At the r²SCAN level, tetragonal NiPd2WGe2 (#115) shows a density of states N(E) averaged over approximately E_F ± 0.2 eV of 0.963 states/eV per atom. According to rev-vdW-DF2, trigonal Ti3S4SeTe (#156) (pressure: 4 GPa) has a density of states N(E) averaged over approximately E_F ± 0.2 eV of 0.354 states/eV per atom. At the mBEEF level, cubic GaCu3 (#225) shows a density of states N(E) averaged over approximately E_F ± 0.2 eV of 0.257 states/eV per atom and a mean magnitude of the group velocity on the Fermi surface of 12.23 10⁵ m/s. According to r²SCAN, monoclinic Ti3Ta2 (#12) has a density of states N(E) averaged over approximately E_F ± 0.2 eV of 1.802 states/eV per atom. At the LDA level, BiVAs2 (R3m) shows a density of states N(E) averaged over approximately E_F ± 0.2 eV of 0.964 states/eV per atom and a mean magnitude of the group velocity on the Fermi surface of 3.426 10⁵ m/s. According to r²SCAN, tetragonal CuV7 (#139) has a density of states N(E) averaged over approximately E_F ± 0.2 eV of 1.156 states/eV per atom. At the r²SCAN level, Sc4PdCu2Ga (R-3m) (-1% biaxial strain in the (11-20) plane) shows a density of states N(E) averaged over approximately E_F ± 0.2 eV of 0.666 states/eV per atom, an energy difference ΔE with respect to the unstrained lattice of 2.086 meV atom⁻¹ and a ⟨σ_∥⟩ (tension positive) of -1.846 GPa. At the GGA-PBEsol level, fcc Ir shows a density of states N(E) averaged over approximately E_F ± 0.2 eV of 0.898 states/eV per atom and a mean magnitude of the group velocity on the Fermi surface of 7.996 10⁵ m/s.